First-principles data

We ran N12 on a (100) slab of monoclinic SnK$_{2}$Br$_{4}$ (C2/m) (6.2 Å thin film) and found that its IP is 4.87 eV.

We ran HSE06 on a (001) slab of perovskite GaYO$_{3}$ (Pnma) (10.5 Å thin film) and found that its IP is 7.09 eV.

When a (100) slab of orthorhombic PtRb$_{2}$Te$_{2}$ (Immm) (4.0 Å thin film) is calculated with HSE06, the IP is 4.05 eV.

When a (010) slab of monoclinic PbLi$_{2}$GeS$_{3}$Se (Cm) (13.8 Å thin film) is calculated with PBEsol, the IP is 5.07 eV.

We ran vdW-DF3-opt1 on a (110) slab of orthorhombic PdRb$_{2}$F$_{3}$Cl (Amm2) (8.9 Å thin film) and found that its IP is 4.93 eV.

When a 2D form of monoclinic Pt$_{3}$TeS$_{2}$Se$_{3}$ (Cm) (N = 3 layers) is calculated with r2SCAN (remark: doubtful), the IP is 4.74 eV.

We ran LDA on a (11$\bar{2}$0) slab of rhombohedral AgScTe$_{2}$ (R3m) (4.2 Å thin film) and found that its IP is 5.73 eV.

We ran EV93 on a (110) slab of tetragonal zinc cyanamide (ZnCN$_{2}$) (I$\bar{4}$2d) (9.3 Å thin film) and found that its IP is 5.67 eV.

We ran r2SCAN on a (010) slab of monoclinic Tl$_{2}$NaKO$_{2}$ (Cm) (3.5 Å thin film) and found that its IP is 3.54 eV.

We ran r2SCAN on a (100) slab of tetragonal SnHgNa$_{2}$Se$_{4}$ (I$\bar{4}$) (10.1 Å thin film) and found that its IP is 5.52 eV.

We ran HSE06 on a (110) slab of antifluorite lithium oxide (4.9 Å thin film) and found that its IP is 5.70 eV.

We ran HSE06 on the (11-20) surface of InAl3N2P2 (P3m1) (3.5 Å film) and found that its IP is 6.16 eV.

We ran r²SCAN+rVV10+SOC on a (001) slab of orthorhombic TaZrN$_{3}$ (Pnma) (12.0 Å thin film) and found that its IP is 5.18 eV.

When a 2D form of monoclinic PtSSe (Cm) (1-layer slab) is calculated with HISS (remark: doubtful: this k-mesh is coarse for a metal), the IP is 7.29 eV.

When the (010) surface of SrCF (C2/m) (6.1 Å film) is calculated with HSE06, the IP is 5.19 eV.

When a (001) slab of monoclinic SnZrO$_{4}$ (C2/c) (7.6 Å thin film) is calculated with TASK, the IP is 6.55 eV.

We ran SCAN+rVV10 on a (110) slab of monoclinic germanium dioxide (GeO$_{2}$) (C2/m) (11.3 Å thin film) and found that its IP is 7.50 eV.

When a (110) slab of tetragonal zinc bromide (ZnBr$_{2}$) (I$\bar{4}$2d) (8.2 Å thin film) is calculated with r2SCAN, the IP is 7.38 eV.

We ran PBEsol on the (111) surface of Mg2Si (Fm-3m) (7.3 Å film) and found that its IP is 3.45 eV.

When the (001) surface of SrCrO4 (I41/a) (12.3 Å film) is calculated with MS1, the IP is 7.17 eV.

We ran HSE06 on a (110) slab of tetragonal PdBaTe (I4$_{1}$md) (11.4 Å thin film) and found that its IP is 3.69 eV.

We ran vdW-DF-cx on a (010) slab of orthorhombic strontium zirconium selenide (SrZrSe$_{3}$) (Pnma) (5.9 Å thin film) and found that its IP is 5.76 eV.

We ran TASK on a 2D form of monoclinic Bi$_{2}$Sb$_{2}$S$_{3}$Te$_{3}$ (Pm) (N = 2 layers) (remark: doubtful) and found that its IP is 5.27 eV.

When a 2D form of scandium oxyiodide (ScOI) is calculated with HISS, the IP is 6.71 eV.